Calculated properties

(10-11) Al<sub>6</sub>Ge<sub>5</sub> surface [#167], outermost layer Al, subsurface Al and Ge | r2SCAN meta-GGA | surface energy per unit area 0.90 J m⁻²
(101) tetragonal perovskite SRO surface [#140], outermost layer a half-occupied layer of Ru, subsurface O | r2SCAN meta-GGA | surface energy per unit area 1.48 J m⁻²
(021) ZrIr surface [#63], outermost layer ZrIr, subsurface Zr | r2SCAN meta-GGA | surface energy per unit area 2.34 J m⁻²
TiAsTe [Immm], (001) surface, ending in Te over Ti | r2SCAN meta-GGA | surface energy per unit area 0.96 J m⁻²
(111) La<sub>6</sub>In<sub>2</sub>CO surface [#225], outermost layer a half-occupied layer of O, subsurface La<sub>3</sub>In | r2SCAN meta-GGA | surface energy per unit area 0.88 J m⁻²
Ba4HfAs4 [P42/nmc], (110) surface, ending in 2 Ba over 2 As | r2SCAN+rVV10 | surface energy per unit area 0.45 J m⁻²
(100) Ti<sub>9</sub>Se<sub>2</sub> surface [#55], outermost layer a half-occupied layer of Ti, subsurface a half-occupied layer of Ti, a half-occupied layer of Ti, a half-occupied layer of Ti and Se | r2SCAN meta-GGA | surface energy per unit area 1.71 J m⁻²
(20-1) yttrium oxysulfate surface [#15], outermost layer 2 O, subsurface O | r2SCAN meta-GGA | surface energy per unit area 0.80 J m⁻²
(001) Rb<sub>2</sub>AgVS<sub>4</sub> surface [#70], outermost layer Rb, subsurface 2 S | r2SCAN+rVV10 | surface energy per unit area 0.22 J m⁻²
(010) AgZnGaTe<sub>3</sub> surface [#8], outermost layer AgZnGaTe<sub>3</sub>, subsurface AgZnGaTe<sub>3</sub> | r2SCAN+rVV10 | surface energy per unit area 0.37 J m⁻²
(001) stannite copper manganese tin selenide surface, outermost layer a half-occupied layer of Cu, subsurface 2 Se, pattern: 2 of 2 that end so | r2SCAN meta-GGA | surface energy per unit area 0.29 J m⁻²
(01-12) ScInO<sub>3</sub> surface [#148], outermost layer 2 O, subsurface ScIn | r2SCAN meta-GGA | surface energy per unit area 1.33 J m⁻²
(101) La<sub>2</sub>IrO<sub>5</sub> surface [#87], outermost layer O, subsurface O and La | r2SCAN meta-GGA | surface energy per unit area 0.69 J m⁻²
(110) CsNbN<sub>2</sub> surface [#227], outermost layer a half-occupied layer of N, subsurface CsNbN | r2SCAN meta-GGA | surface energy per unit area 1.27 J m⁻²
(112) palladium(II) oxychloride surface [#141], outermost layer Cl, subsurface a half-occupied layer of Pd and PdO | r2SCAN meta-GGA | surface energy per unit area 0.64 J m⁻²
(001) silver tetrafluoroborate surface [#62], outermost layer F, subsurface F and Ag | r2SCAN meta-GGA | surface energy per unit area 0.21 J m⁻²
(100) La<sub>5</sub>Pt<sub>2</sub>O<sub>12</sub> surface [#12], outermost layer 2 La, subsurface 2 O | r2SCAN meta-GGA | surface energy per unit area 1.33 J m⁻²
(101) tetragonal chromium monoboride surface, outermost layer Cr, subsurface B and Cr | r2SCAN meta-GGA | surface energy per unit area 3.75 J m⁻²
(001) CaLa<sub>2</sub>O<sub>4</sub> surface [#62], outermost layer O, subsurface O and Ca | r2SCAN meta-GGA | surface energy per unit area 0.59 J m⁻²
ZrMnP [Pnma], (210) surface, ending in P over Zr | r2SCAN meta-GGA | surface energy per unit area 1.67 J m⁻²
(100) Mn<sub>5</sub>O<sub>8</sub> surface [#12], outermost layer Mn, subsurface 4 O | r2SCAN+U | surface energy per unit area 0.87 J m⁻²
(100) Li<sub>2</sub>Tm<sub>3</sub>Ge<sub>3</sub> surface [#63], outermost layer Li<sub>2</sub>Tm<sub>3</sub>Ge<sub>3</sub>, subsurface Li<sub>2</sub>Tm<sub>3</sub>Ge<sub>3</sub> | r2SCAN meta-GGA | surface energy per unit area 1.49 J m⁻²
(010) Cd<sub>4</sub>Te<sub>3</sub>S surface [#31], outermost layer Cd, subsurface Te | r2SCAN+rVV10 | surface energy per unit area 0.39 J m⁻²
(10-1) WSiO<sub>5</sub> surface [#15], outermost layer a half-occupied layer of SiO, subsurface O | r2SCAN meta-GGA | surface energy per unit area 0.81 J m⁻²
Ti-Al-Bi compound Ti4AlBi2 [I4/mcm, No. 140], (1 0 0) face, terminated by a half-occupied layer of Bi, with Ti, a half-occupied layer of Bi and Ti beneath | r2SCAN meta-GGA | surface energy per unit area 1.36 J m⁻²
half-Heusler VRuSb [F-43m], (110) surface, ending in VRuSb over VRuSb | r2SCAN meta-GGA | surface energy per unit area 1.81 J m⁻²
CuMg4O5 [C2/m], (401) surface, ending in O over CuMg4O3 | r2SCAN meta-GGA | surface energy per unit area 0.84 J m⁻²
(110) Li<sub>4</sub>Al<sub>3</sub>Ge<sub>3</sub>O<sub>12</sub>Br sodalite surface, outermost layer a half-occupied layer of AlGe, subsurface 2 O | r2SCAN meta-GGA | surface energy per unit area 1.74 J m⁻²
(10-14) minrecordite CaZn(CO<sub>3</sub>)<sub>2</sub> surface, outermost layer O, subsurface O and C | r2SCAN meta-GGA | surface energy per unit area 0.50 J m⁻²
(100) MgMnGe surface [#129], outermost layer MgMnGe, subsurface MgMnGe | r2SCAN meta-GGA | surface energy per unit area 1.20 J m⁻²
(01-12) MgB surface [#166], outermost layer Mg, subsurface B | r2SCAN meta-GGA | surface energy per unit area 1.59 J m⁻²
(001) YPtAl<sub>2</sub> surface [#63], outermost layer Al, subsurface YPt | r2SCAN meta-GGA | surface energy per unit area 1.72 J m⁻²